Within r2SCAN meta-GGA, monoclinic ordered WSe1.5S0.5 in Cm is found to have a V/N of 21.2 Å³ per atom.
The (0 1 0) facet of orthorhombic Ho2AlGe2 in Immm was studied in r2SCAN meta-GGA, where its E_vac − E_F equals 4.18 eV.